Computed values

* Mg2Zn4SeTe5 (space group P3m1): r2SCAN meta-GGA formation energy -0.74 eV per atom
* hafnium germanide Hf2Ge (space group I4/mcm): PET-OMat-S (machine-learned potential) formation energy -0.64 eV per atom
* K2MgGeSeS3 (space group Cm): vdW-DF2 formation energy -1.26 eV per atom
* ordered In0.75Al0.25As (space group R3m): PET-MAD-S 1.6 (machine-learned potential) formation energy -0.42 eV per atom